Li$_{2}$FeSi$_{5}$O$_{12}$ (space group C2) by r2SCAN (remark: the magnetic order is undecided) → magnetization M 0.20 μB/atom